First-principles data

r²SCAN gives a single lutetium impurity atom in hafnium cobalt silicide Hf₂CoSi₂ [C2/m] a heat of solution of Lu on Hf's site of -1.12 eV, a heat of solution of Lu on Hf's site at saturation of 0.14 eV and a change of volume by one atom of Lu on Hf's site of 4.1 Å³.